Calculations on K2O6IBr (space group R3m, #160) with DFT-PBEsol yield a cell volume per atom of 16.9 Å³ per atom.